Computed values

compound	system	method	shortest B-Cu bond length between adsorbate and surface [Å]
BCl$_{2}$ on an otherwise clean Cu(111) surface	molecularly adsorbed at 1.14 per nm²	rev-vdW-DF2	2.11